{"compound": "LaFe5P3", "space_group": "Pnma", "method": "r2SCAN", "mean atomic volume [Å³ per atom]": 14}